DFT results

We ran MACE-MPA-0 (machine-learned potential) on Ti5MoRh4 [P4/mmm] and found that its E_form is -0.66 eV/atom.
When rhombohedral Au₂AgIn₂Sn [R3m] is calculated with r²SCAN, the volume is 23.1 A^3/atom.
When monoclinic Pb₂HgTe₂Cl₂ [C2/m] is calculated with SevenNet-l3i5 (machine-learned potential) (remark: doubtful: it relaxed to a cell whose proportions differ from the given one's by over 8%), the E_form is -0.58 eV/atom.
We ran r²SCAN+rVV10 on Sr2MnBr6 [R-3] (on the lattice of Ca2MnBr6) and found that its net magnetization is 0.56 μB per atom.
When rhombohedral PbZnSSe [R3m] (external pressure of 2 GPa) is calculated with HSE06, the calculated VBM–CBM gap is 0.86 eV.
We ran PBEsol on tetragonal Sc₂FeZn₄Ge₂ [I4/mmm] (ferromagnetic configuration) and found that its volume is 16.4 A^3/atom.
When monoclinic In₄NP₂As [Pm] is calculated with PET-OMAD-S (machine-learned potential), the shear modulus (VRH average) is 28.60 GPa, the E_Hill is 75.57 GPa, the ν_VRH is 0.321, the empirical-model Hv is 4.319 GPa, the longitudinal sound speed in the polycrystalline material is 4.460 km/s and the transverse wave speed cT in a polycrystalline solid is 2.289 km/s.
We ran HSE06 on trigonal LaBiCu₂O₄ [P-3m1] (lattice fixed to that of LaYCu₂O₄) and found that its calculated VBM–CBM gap is 2.22 eV.